PBEsol gives LaO2 [C2/m, no. 12] a volume of 15.1 Å³ per atom.